Calculated properties

Compound  Symmetry  Functional  Result
Ti$_{6}$Si$_{2}$P  P$\bar{6}$2m  PET-OMat-S (machine-learned potential)  formation energy -0.84 eV per atom
Cd$_{2}$TiO$_{4}$  C2/m  r2SCAN+rVV10  volume 11.8 Å³ per atom